Computed values

| compound | system | theory | remark | result |
|---|---|---|---|---|
| reaction Ru(PhEt)(chd)* → Ru(chd)* + PhEt* on Ru(0001) precovered with 7.5 NH per nm² | 1.59 nm² cell, PhEt: ethylbenzene, chd: 1,3-cyclohexadiene | optB88-vdW//rev-vdW-DF2 | the same calculation in rev-vdW-DF2 missed its lab check on clean surfaces' barriers; DFT didn't follow the whole path | activation barrier relative to the adsorbed reactant 1.39 eV; apparent activation barrier, referenced to the gas-phase reactant 0.18 eV |
| reaction Rh(cod)(Cp)* → Rh(cyclo[CCHCHCHCH])(cod)* + H* on Rh(111) precovered with 5.1 O per nm² | 1.57 nm² cell, cod: 1,5-cyclooctadiene | RPBE//rev-vdW-DF2 | the barrier may be too high, as the path starts above the reactants' lowest state; the reactant is unbound in this method, so this means little | activation barrier relative to the adsorbed reactant 0.73 eV |
| loss of one Cl atom from adsorbed MoCl4 to the Mo(110) surface, leaving MoCl3* and Cl*, at a NH precoverage of 7.1 per nm² | 1.12 nm² of surface per periodic cell | optB88-vdW//rev-vdW-DF2 | the same calculation in rev-vdW-DF2 missed its lab check on clean surfaces' barriers; the layer rearranges into a higher form than its reference, and a lower one may exist; it may split as it lands; the layer has a lower arrangement that the search missed; the barrier may be far too high, as the path may not begin at the reactant's lowest pose; the search may have missed a lower arrangement of the layer | activation barrier relative to the adsorbed reactant 0.47 eV |
| reaction MoH2(Cp)* → MoH(Cp)* + H* on Si-terminated tetragonal MoSi2(112) | - | RPBE//rev-vdW-DF2 | - | activation barrier relative to the adsorbed reactant 0.02 eV |